Computed values

surface reaction CHCHC(O)CHCCHC(ads) + O(ads) → CCHC(O)CHCCHC(ads) + OH(ads) on Ru(0001) by harmonic transition-state theory on optB88-vdW//rev-vdW-DF2 (remark: the same calculation in rev-vdW-DF2 missed its lab check on barriers) → log10 of the forward rate constant in s⁻¹ at 200 °C, per site at unit coverages -1.4, log10 of the forward rate constant in s⁻¹ at 300 °C, per site at unit coverages 1.2, log10 of the forward rate constant in s⁻¹ at 400 °C, per site at unit coverages 3.1, log10 of the backward rate constant in site⁻¹ s⁻¹ at 300 °C and unit coverages 4.1
surface reaction CH$_{3}$C(O)CHCCH$_{2}$(ads) + O(ads) → CH$_{3}$C(O)CHCCH(ads) + OH(ads) on Mo(321) by harmonic transition-state theory on rev-vdW-DF2 (remark: this method missed its lab check on barriers) → log10 of the forward rate constant in s⁻¹ at 200 °C, per site at unit coverages 1.3, log10 of the forward rate constant in s⁻¹ at 300 °C, per site at unit coverages 3.5, log10 of the forward rate constant in s⁻¹ at 400 °C, per site at unit coverages 5.0, log10 of the backward rate constant in site⁻¹ s⁻¹ at 300 °C and unit coverages 2.6